r2SCAN meta-GGA gives orthorhombic NiPt (space group Pmmm) a calculated Eg^SOC of 0.00 eV. When Pt0.5Ni0.5 (alloy, disordered fcc, Fm-3m) is measured, the band gap is 0 eV (a metal, no gap).